Simulation summary

* defect-free O site near the all-amorphous interface of Al₂O₃ on InGa₃Zn₂O₈, 1.2 Å into the amorphous Al2O3 from interface 2, total charge +1, reaction: O-H → H on another O, sought towards the channel's middle: r²SCAN + transition-state theory with a kT/h prefactor (remark: one path at one site in one model; the products have a lower arrangement; not checked against measurements) log10 of the zero-point-corrected reverse rate per second (at 125 °C) -1.1, log10 of the zero-point-corrected reverse rate per second (at 400 °C) 4.9
* an N dangling bond (backed by two Si) near the interface of Si3N4 on Si(001), 4.4 Å into the amorphous Si3N4 from interface 1, total charge 0, reaction: N• + H2 → N-H + H: HISS + transition-state theory with a kT/h prefactor (remark: one path at one site in one model; the products have a lower arrangement; not checked against measurements) log10 of the zero-point-corrected reverse rate per second (at 125 °C) 5.8, log10 of the zero-point-corrected reverse rate per second (at 400 °C) 8.9
* Ge dangling bond backed by two Si and one Ge near the interface of SiO₂ on relaxed Si₀.₅Ge₀.₅(001), 0.5 Å into the Si0.5Ge0.5 from interface 2, total charge 0, reaction: Ge• + H2 → Ge-H + H: r²SCAN + transition-state theory with a kT/h prefactor (remark: one path at one site in one model; the released atom ends up bonded, not free; the same calculation in HSE06 missed its lab check) log10 of the zero-point-corrected reverse rate per second (at 125 °C) 2.4, log10 of the zero-point-corrected reverse rate per second (at 400 °C) 6.9
* V_O near the m-HfO₂(001)/a-SiO₂ interface, 2.2 Å into the amorphous SiO2 from interface 1, total charge 0, reaction: among the atoms of Si-Si + a free H atom, a step that breaks Si-Si and Si-O and forms Si-H: HSE06 + transition-state theory with a kT/h prefactor (remark: one path at one site in one model; a more direct path may be much lower; not checked against measurements) log10 of the zero-point-corrected reverse rate per second (at 125 °C) -0.9, log10 of the zero-point-corrected reverse rate per second (at 400 °C) 5.0
* threefold-coordinated Si with two O and one Si neighbours and an unpaired dangling bond, near the SiO₂/Si(110) interface, 1.4 Å into the amorphous SiO2 from interface 1, total charge +1, reaction: Si-H → bare Si + H in a nearby bond: HSE06 + transition-state theory with a kT/h prefactor (remark: one path at one site in one model; this method missed its lab check) log10 of the zero-point-corrected reverse rate per second (at 125 °C) 7.1, log10 of the zero-point-corrected reverse rate per second (at 400 °C) 9.7
* regular Ga-O bond near the interface of amorphous SiO2 on β-Ga2O3(-201), 0.0 Å into the β-Ga2O3 from interface 1, total charge 0, reaction: Ga-O + H2 → Ga-H + H-O: RPBE + transition-state theory with a kT/h prefactor (remark: one path at one site in one model; the bonds that change differ from those named; not checked against measurements) log10 of the zero-point-corrected reverse rate per second (at 125 °C) 1.3, log10 of the zero-point-corrected reverse rate per second (at 400 °C) 6.3
* SiO₂ on Si₀.₇₅Ge₀.₂₅(001) with the in-plane lattice parameter of the Si₀.₇₅Ge₀.₂₅ fixed to that of Si, Si dangling bond (backed by two Si and one Ge, a centre of the Pb family) near the interface, 0.9 Å into the Si0.75Ge0.25 from interface 1, total charge 0, reaction: Si-H + H2O → Si-OH + H2: r²SCAN+rVV10 + transition-state theory with a kT/h prefactor (remark: one path at one site in one model; an end point may not be fully relaxed; not checked against measurements) log10 of the zero-point-corrected reverse rate per second (at 125 °C) -9.6, log10 of the zero-point-corrected reverse rate per second (at 400 °C) -0.2
* a Si dangling bond (backed by one Ge, one O and one Si) near the interface of HfO2/SiO2 on Si0.75Ge0.25(001) strained to Si, 0.6 Å into the Si0.75Ge0.25 from interface 1, the upper (001) face of Si0.75Ge0.25 against SiO2, total charge +1, reaction: Si-H → bare Si + H in a nearby bond: HISS + transition-state theory with a kT/h prefactor (remark: one path at one site in one model; the same calculation in HSE06 missed its lab check) log10 of the zero-point-corrected reverse rate per second (at 125 °C) 2.2, log10 of the zero-point-corrected reverse rate per second (at 400 °C) 6.8
* a Ga dangling bond (backed by three N) near the interface of SiO2 on the polar faces of GaN, 0.7 Å into the GaN from interface 1, the Ga face, (0001), of GaN against SiO2, total charge 0, reaction: Ga• + H2 → Ga-H + H: r²SCAN+rVV10 + transition-state theory with a kT/h prefactor (remark: one path at one site in one model; the released atom ends up bonded, not free; not checked against measurements) log10 of the zero-point-corrected reverse rate per second (at 125 °C) 6.9, log10 of the zero-point-corrected reverse rate per second (at 400 °C) 9.6
* sulfur vacancy (V_S) close to the interface of single-layer MoS₂ with h-BN, 1.5 Å into the monolayer MoS2 from interface 1, total charge 0, reaction: the S vacancy + H2 → 2 H on its cations: HISS + transition-state theory with a kT/h prefactor (remark: one path at one site in one model; may include a change elsewhere in the stack; a lower spin state wasn't relaxed; not checked against measurements) log10 of the zero-point-corrected reverse rate per second (at 125 °C) 1.4, log10 of the zero-point-corrected reverse rate per second (at 400 °C) 6.3
* dangling bond on an N atom bonded to two Si and one Al, near Si₃N₄/polar-Al₀.₂₅Ga₀.₇₅N interfaces, 1.2 Å into the amorphous Si3N4 from interface 1, the metal face, (0001), of Al0.25Ga0.75N against Si3N4, total charge 0, reaction: N• + H2 → N-H + H: RPBE + transition-state theory with a kT/h prefactor (remark: one path at one site in one model; the released atom ends up bonded, not free; an end point may not be fully relaxed; not checked against measurements) log10 of the zero-point-corrected reverse rate per second (at 125 °C) 8.1, log10 of the zero-point-corrected reverse rate per second (at 400 °C) 10.3
* O-vacancy defect near the interface of an amorphous HfO₂ film on amorphous InGaZn₄O₇, 6.6 Å into the amorphous InGaZn4O7 from interface 2, total charge +1, reaction: H in the O vacancy → the vacancy + H on a nearby anion: HISS + transition-state theory with a kT/h prefactor (remark: one path at one site in one model; an end point may not be fully relaxed; the products have a lower arrangement; not checked against measurements) log10 of the zero-point-corrected reverse rate per second (at 125 °C) 2.4, log10 of the zero-point-corrected reverse rate per second (at 400 °C) 6.9
* a Si dangling bond (backed by two Si and one O) near the interface of HfO2/SiO2 on Si(001), 0.5 Å into the Si from interface 4, the lower (001) face of Si against SiO2, total charge 0, reaction: Si-H + H′2 → Si-H′ + HH′: HSE06 + transition-state theory with a kT/h prefactor (remark: one path at one site in one model; this method missed its lab check) log10 of the zero-point-corrected reverse rate per second (at 125 °C) -15.6, log10 of the zero-point-corrected reverse rate per second (at 400 °C) -3.7
* dangling bond on an N atom bonded to two Si, near Si₃N₄/polar-GaN interfaces, 2.7 Å into the amorphous Si3N4 from interface 1, the Ga face, (0001), of GaN against Si3N4, total charge 0, reaction: N• + H2 → N-H + H: RPBE + transition-state theory with a kT/h prefactor (remark: one path at one site in one model; the released atom ends up bonded, not free; not checked against measurements) log10 of the zero-point-corrected reverse rate per second (at 125 °C) -5.5, log10 of the zero-point-corrected reverse rate per second (at 400 °C) 2.2
* non-defect Zn-O bond near the interface of a-InGaZnO₄ covered by a-HfO₂, 0.4 Å into the amorphous HfO2 from interface 1, total charge 0, reaction: Zn-O + H2 → Zn-H + H-O: HSE06 + transition-state theory with a kT/h prefactor (remark: one path at one site in one model; the products have a lower arrangement; not checked against measurements) log10 of the zero-point-corrected reverse rate per second (at 125 °C) 9.4, log10 of the zero-point-corrected reverse rate per second (at 400 °C) 11.1
* O-vacancy defect near the interface of an amorphous Al₂O₃ film on amorphous InGaZnO₄, 1.4 Å into the amorphous Al2O3 from interface 2, total charge +1, reaction: H in the O vacancy → the vacancy + H on a nearby anion: HSE06 + transition-state theory with a kT/h prefactor (remark: one path at one site in one model; may include a change elsewhere in the stack; more than one step, with one saddle converged; the products have a lower arrangement; not checked against measurements) log10 of the zero-point-corrected reverse rate per second (at 125 °C) 2.5, log10 of the zero-point-corrected reverse rate per second (at 400 °C) 7.0